Calculated properties

Crystal & Symmetry & System & Theory & Remark & Result \\
\hline
alpha-quartz GeO2 & P3121 & interstitial C & r2SCAN & - & nearest-neighbour C–O distance, charge state +4 1.28 Å; nearest-neighbour C–O distance, charge state +2 1.12 Å; nearest-neighbour C–O distance, charge state 0 1.19 Å \\
ZrHfO4 & No. 2 & carbon on the zirconium site, alloy with ordered site occupancies & r2SCAN & this charge state isn't settled & nearest-neighbour C–O distance, charge state +4 1.29 Å; magnitude of the C displacement from its lattice site for defect charge +4 1.43 Å; nearest-neighbour C–O distance, charge state +3 1.28 Å; magnitude of the C displacement from its lattice site for defect charge +3 1.38 Å; nearest-neighbour C–O distance, charge state +1 1.28 Å; magnitude of the C displacement from its lattice site for defect charge +1 1.30 Å \\
tetragonal BaTiO3 & P4mm & interstitial C & r2SCAN & the perfect host is probably unstable at 0 K & nearest-neighbour C–O distance, charge state +4 1.29 Å; nearest-neighbour C–O distance, charge state +2 1.37 Å; nearest-neighbour C–O distance, charge state 0 1.25 Å; nearest-neighbour C–O distance, charge state -1 1.30 Å; nearest-neighbour C–O distance, charge state -2 1.32 Å \\
rutile TiO2 & - & carbon on the oxygen site & r2SCAN & - & nearest-neighbour C–O distance, charge state +6 1.28 Å; magnitude of the C displacement from its lattice site for defect charge +6 2.20 Å \\
monoclinic ZrO2 & No. 14 & carbon on the zirconium site & DD-RSH-CAM & this charge state isn't settled & nearest-neighbour C–O distance, charge state -2 1.31 Å; magnitude of the C displacement from its lattice site for defect charge -2 0.95 Å \\
ferroelectric NbLiO3 & No. 161 & carbon on the lithium site & r2SCAN & this charge state isn't settled & nearest-neighbour C–O distance, charge state +3 1.30 Å; magnitude of the C displacement from its lattice site for defect charge +3 0.70 Å; nearest-neighbour C–O distance, charge state +1 1.41 Å; magnitude of the C displacement from its lattice site for defect charge +1 1.99 Å \\
TiZrPb2O6 & No. 160 & carbon on the zirconium site & HSE06 & this charge state isn't settled & nearest-neighbour C–O distance, charge state +2 1.27 Å; magnitude of the C displacement from its lattice site for defect charge +2 1.02 Å; nearest-neighbour C–O distance, charge state 0 1.28 Å; magnitude of the C displacement from its lattice site for defect charge 0 0.94 Å; nearest-neighbour C–O distance, charge state -2 1.27 Å; magnitude of the C displacement from its lattice site for defect charge -2 0.53 Å \\
monoclinic Ga2O3 & - & carbon on the oxygen site, Wyckoff position 4i, 3-fold coordinated by Ga, average bond length 1.87 Å & DD-RSH-CAM & - & nearest-neighbour C–O distance, charge state +4 1.23 Å; magnitude of the C displacement from its lattice site for defect charge +4 1.60 Å; nearest-neighbour C–O distance, charge state +2 1.24 Å; magnitude of the C displacement from its lattice site for defect charge +2 1.06 Å; nearest-neighbour C–O distance, charge state 0 1.56 Å; magnitude of the C displacement from its lattice site for defect charge 0 0.62 Å \\
cassiterite (SnO2) & - & carbon on the oxygen site & HSE06 & this charge state isn't settled & nearest-neighbour C–O distance, charge state +6 1.26 Å; magnitude of the C displacement from its lattice site for defect charge +6 1.95 Å; nearest-neighbour C–O distance, charge state +4 1.28 Å; magnitude of the C displacement from its lattice site for defect charge +4 2.99 Å; nearest-neighbour C–O distance, charge state +3 1.27 Å; magnitude of the C displacement from its lattice site for defect charge +3 3.03 Å \\